Within r2SCAN molecular dynamics, the recoil ejection of HfF from the surface of hydroxylated monoclinic HfO₂(1̄11) (2.3 terminal and 2.3 bridging OH per nm²) with OH replaced by F at 3.1 per nm² (kick along the outward normal to the group HfF as a whole with ligands that it shared with its neighbours, which has 6 Hf-O and 1 F-Hf bonds to the surface and whose Hf lies 2.66 Å below the highest atom, 1.31 nm² cell at 0 K, one trajectory after a recoil of 22.49 eV) (remark: may be off, as the trajectory didn't conserve energy well) is found to have a change in potential energy ΔU at t = 259.3 fs of 16.10 eV.

nitrogen substituting for oxygen in amorphous gallium zinc oxide with Ga:Zn = 5:1 (charge 0, with N bonded to Ga at 1.88 Å, Ga at 1.91 Å, Ga at 2.02 Å) was studied in DFT (r2SCAN) (remark: a learned potential made the glass), where its net atomic charge of that N from Bader analysis equals -1.17 e.

An In atom (bonded to 7 O; to 6 O without the defect; 3.78 Å from the defect) at interstitial H (charge -1; as a hydroxyl; nearest metals Ga at 2.4 Å, In at 2.4 Å, In at 2.5 Å, In at 2.7 Å and In at 3.5 Å) in amorphous indium gallium oxide with an atomic In:Ga ratio of 3:1 was studied in HSE06 on r2SCAN geometries (remark: such values missed their lab check, which had only other elements; a learned potential made the glass; metals trap two of the electrons, and in HSE06 such forms are almost never as stable as charge +1; includes a lasting rearrangement of the glass), where its C_Q (e²qQ/h) of ¹¹⁵In equals 202 MHz.

Within rev-vdW-DF2//r2SCAN+rVV10, the etch step *GaF + *NH + HF(g) + HF(g) → *GaF-F + *NH-H + HF(g) (HF splitting its H-F bond over GaF and NH, with a second HF as the proton's relay) on GaN(10-10), with one F on each top Ga and one H on each top N (0.99 nm² cell) (remark: not checked against measurements; a higher saddle may lie on the way; a lower path may exist; the saddle covers only a later part of the step) is found to have an activation energy E_a with respect to the adsorbed reactant state of 2.16 eV and a TS energy relative to isolated reactants of 1.15 eV.

Within DFT (r2SCAN), vacancy-mediated migration of molybdenum in HfC (hafnium(IV) carbide) (Fm3̄m) (on Hf's site, paired with a vacancy of Hf) (remark: not checked against measurements) is found to have a binding energy of the solute–vacancy pair (positive values mean binding) of 0.81 eV.

Within transition-state theory on RPBE with r2SCAN+rVV10's prefactor, a single Fe adatom at a B step (with a triangular microfacet) of Au(111) (remark: the same calculation in r2SCAN+rVV10 missed its lab check on barriers; only a scale, as the barrier is under 3 kT) is found to have a terrace hopping rate per path at 25 °C of 4.6e+11 s⁻¹, a terrace hopping rate per path at 100 °C of 6.6e+11 s⁻¹, a terrace hopping rate per path at 250 °C of 1e+12 s⁻¹ and a terrace hopping rate per path at 400 °C of 1.2e+12 s⁻¹.

The (Hf_La–Hᵢ) defect complex in hexagonal lanthanum sesquioxide (charge -1, spin 1/2, about Cs symmetry, nucleus: La with 7 O at 2.32 to 2.79 Å, 3.86 Å from the atom with the most spin, mean of 2 alike) was studied in r2SCAN on HSE06 geometries (remark: a lower, rearranged state exists; the cell is far too small for this state), where its net spin within the atom's Voronoi cell equals 0.007 electrons.

B_Ni in FM Ni(111) (site depth 4.0 Å) was studied in r2SCAN+rVV10 on rescaled rev-vdW-DF2 geometries (remark: the same calculation in rev-vdW-DF2 missed its lab check on pure metals), where its formation energy of substitutional B on the Ni site relative to BH₃(g) − 3/2 H₂(g) and ferromagnetic Ni(s) equals -0.25 eV.

Within r2SCAN on HSE06 geometries, the (B_Mg–N_O) defect complex in periclase (magnesium monoxide) (charge -1, spin 1/2, about Cs symmetry, nucleus: O with 6 Mg at 2.02 to 2.12 Å, 4.02 Å from the atom with the most spin) (remark: this charge is never the stable one; in a test radical the isotropic part was over 25% off the all-electron value) is found to have a Fermi contact hyperfine coupling a_iso of ¹⁷O of -8.61 MHz and a ¹⁷O anisotropic hfi parameter (A∥ − a)/2 of -0.57 MHz.

Within HISS, a Bi_In center in zinc-blende indium monophosphide (net spin 0 μB at charge +2 and 1 μB at charge +1) is found to have a ΔQ in the one-dimensional configuration coordinate diagram (+2/+1) of 1.66 amu^½ Å and a maximum atomic displacement between charge states +2 and +1 of 0.09 Å.

Within DD-PBE0, F on O's site in amorphous In-Ga-Zn oxide (In:Ga:Zn = 2:1:2) (mean over sites) (remark: a learned potential made the glass; not checked against measurements; a lower hop is often missed; one hop doesn't show how mobile it is) is found to have a lowest single-jump migration energy of F (charge +1) of 1.48 eV.

the loss of one O atom from adsorbed HCOOH to the Ru(101̄5) surface, leaving CHOH* and O*, at a C₂H₅ precoverage of 5.9 per nm² (1.35 nm² cell) was studied in harmonic transition-state theory on RPBE//rev-vdW-DF2 (remark: the layer has a lower arrangement that the search missed; the layer rearranges into a higher form than its reference, and a lower one may exist; the search may have missed a lower arrangement of the layer), where its log10 γ (reaction probability per gas-phase collision with the surface, no blocking by the layer, 300 °C) equals -22.8.

Within DFT (r2SCAN), an In atom (neighbours O at 2.10, 2.16, 2.16, 2.21, 2.22 and 2.35 Å; nearest metal In at 2.95 Å; 2.31 Å from the defect) at an O vacancy (charge +2; the missing O was bonded to 4 In; nearest metals In at 2.3 Å, In at 2.7 Å, In at 2.7 Å, In at 2.9 Å and In at 3.5 Å) in amorphous indium zinc oxide with an atomic In:Zn ratio of 5:1 (remark: not checked against measurements; a learned potential made the glass; includes a lasting rearrangement of the glass; without the cell's charged background, about 0.2 eV higher per unit of positive charge; with the core hole its sign may differ) is found to have an initial-state In 1s binding energy relative to the average for indium in the defect-free film of 0.03 eV and an In 1s binding energy shift without final-state effects, relative to the same atom in the absence of the defect of -0.54 eV.

Within DFT (r2SCAN), an O atom (bonded to 2 In and 1 Zn; to 3 In and 1 Zn without the defect; 2.18 Å from the defect) at an O vacancy holding one H (charge +1; as H on metal; the missing O was bonded to 2 In and 2 Zn; nearest metals Zn at 1.9 Å, Zn at 1.9 Å, In at 2.1 Å, In at 2.5 Å and Zn at 3.7 Å) in amorphous oxide with a metal composition of In:Ga:Zn = 3:1:1 (remark: not checked against measurements; a learned potential made the glass; without the cell's charged background, about 0.2 eV higher per unit of positive charge; with the core hole its sign may differ) is found to have an initial-state O 1s binding energy relative to the average for oxygen in the defect-free film of -0.18 eV and an O 1s binding energy shift without final-state effects, relative to the same atom in the absence of the defect of 0.03 eV.

An O atom (bonded to 3 Ga and 1 Zn at 1.95 to 2.02 Å) in amorphous In-Ga-Zn oxide (In:Ga:Zn = 1:4:1) (defect-free, quenched sample 6) was studied in HSE06 on r2SCAN geometries (remark: such values missed their lab check; a learned potential made the glass), where its NQCC C_Q for ¹⁷O equals -2.02 MHz.

Diffusion of interstitial bromine in WN (tungsten mononitride) (Pm3̄m) (at rest Br takes a site of N and pushes that atom out, at the highest saddle for diffusion in three dimensions, Br next to 5 N and 2 W) was studied in DFT (r2SCAN) (remark: rough, from a coarse k-mesh), where its relaxation volume equals 12.2 Å^3.

He trapped at a vacancy of Si in WSi2 (I4/mmm) (He next to 9 Si and 5 W) was studied in DFT (r2SCAN), where its He vibrational energy ħω (lowest of three modes, frozen host lattice) equals 58 meV, its ħω_2 of He in the frozen host (ω_1 ≤ ω_2 ≤ ω_3) equals 58 meV and its highest vibrational mode energy ħω of He (host atoms fixed) equals 86 meV.

MoOCl₃(ads) → MoCl₃(ads) + O(ads) on Mo(110) at a H precoverage of 10.7 nm⁻² (1.12 nm² cell) was studied in optB88-vdW//rev-vdW-DF2 (remark: the same calculation in rev-vdW-DF2 missed its lab check on clean surfaces' barriers; it may split as it lands), where its activation barrier relative to the adsorbed reactant equals 0.34 eV.

Within r2SCAN molecular dynamics, the recoil ejection of GeF from the surface of p(2×2)-reconstructed Ge(100) slab (initially adsorbate-free, tilted dimers) with F added at a surface density of 12.5 nm⁻² (kick along the outward normal to the group GeF as a whole, which has 2 Ge-Ge and 2 Ge-F bonds to the surface and whose Ge lies 1.73 Å below the highest atom, 1.28 nm² cell at 0 K, one trajectory after a recoil of 5.754 eV) is found to have a kinetic energy of GeF along the surface normal at t = 15.71 fs of 4.76 eV, a kinetic energy of GeF along the surface normal at t = 33.33 fs of 3.20 eV, a kinetic energy of GeF along the surface normal at t = 52.95 fs of 2.77 eV, a kinetic energy of GeF along the surface normal at t = 75.83 fs of 2.46 eV, a kinetic energy of GeF along the surface normal at t = 98.71 fs of 2.10 eV and a kinetic energy of GeF along the surface normal at t = 121.6 fs of 1.78 eV.

HCOOH* → CHOH* + O* on Ir(111) with 2.5 nm⁻² of preadsorbed N,N'-dimethylacetamidinate (1.61 nm² cell, Me-amd: N,N'-dimethylacetamidinate) was studied in r2SCAN+rVV10//rev-vdW-DF2 (remark: the same calculation in rev-vdW-DF2 missed its lab check on clean surfaces' barriers; any barrier to entering the layer is left out), where its E_TS − E(gas-phase reactant) equals -0.08 eV.

An N atom (in C12H30MoN4; bonded to C and Mo, and to W of the surface; one of 2 alike) of reacted Mo(NtBu)2(NMe2)2 (split into C10H24MoN3 (on W) and C2H6N (on W)) on bare W(110) (coverage 0.67 per nm²) was studied in r2SCAN ΔSCF on r2SCAN+rVV10 geometries (remark: not checked against measurements; other products may be lower), where its core-level N 1s binding-energy shift (relative to N bonded to C and Mo in gaseous Mo(NtBu)2(NMe2)2, after adding the adsorbate-free surface's work function) equals -0.29 eV, its initial-state part of the N 1s shift (relative to N bonded to C and Mo in gaseous Mo(NtBu)2(NMe2)2, after adding the adsorbate-free surface's work function) equals 1.90 eV and its final-state (screening) part of the N 1s shift (relative to N bonded to C and Mo in gaseous Mo(NtBu)2(NMe2)2, after adding the adsorbate-free surface's work function) equals -2.19 eV.

The etch step *OH + *OH → *O + H2O(g) (H2O forming from OH and a neighbouring OH; once the site has reacted with 2 HCl) on bare C-type (bixbyite) In₂O₃(111) (1.78 nm² cell) was studied in HSE06-D3(BJ)//r2SCAN+rVV10, where its computed gap between the highest occupied and lowest unoccupied levels of the thin slab at the TS, including surface states equals 2.38 eV, its computed gap between the highest occupied and lowest unoccupied levels of the thin slab, surface states included, after the step and loss of any gaseous product equals 2.35 eV, its vacuum-referenced energy of the slab's highest occupied state after reaction and desorption of any volatile product equals -7.64 eV and its E_LUMO − E_vac of the slab (after the step, any gaseous product desorbed) equals -5.28 eV.

the aqueous conversion of [Hf(C2O4)(OH)(H2O)4]⁺ (pentagonal bipyramidal, singlet, ligand bound by 2 carboxyl O) to [Hf(C2O4)(OH)(H2O)5]⁺ (dodecahedral, singlet, ligand bound by 2 carboxyl O) (balanced by liquid water; ligand, in any protonation state: oxalate) was studied in PBE0-D3(BJ)/SMD//B3LYP-D4 with no outer waters (remark: not checked against measurements), where its standard free energy change ΔG° at 25 °C equals 18.5 kJ/mol.

A Ga atom (bonded to 4 O; 3.64 Å from the defect) at an O vacancy holding one H (charge +1; as H on metal; the missing O was bonded to 3 Ga; nearest metals Ga at 1.8 Å, Ga at 1.9 Å, Ga at 2.2 Å, Ga at 3.6 Å and Ga at 3.8 Å) in amorphous In-Ga oxide (In:Ga = 1:5) was studied in DFT (r2SCAN) (remark: not checked against measurements; a learned potential made the glass; without the cell's charged background, about 0.2 eV higher per unit of positive charge; with the core hole its sign may differ), where its initial-state Ga 1s binding energy relative to the average for gallium in the defect-free film equals 0.18 eV and its Ga 1s binding energy shift without final-state effects, relative to the same atom in the absence of the defect equals 0.41 eV.